CdCeCl6K (P-31c, trigonal) | r2SCAN+U | E_above_hull 37 meV/atom | mass density 2.91 g/cm³
half-Heusler HfNiSi | r2SCAN | E_above_hull 64 meV/atom | cohesive energy (E_coh) 6.08 eV per atom | mass density 9.26 g/cm³ | formation enthalpy with spin-orbit coupling -0.847 eV per atom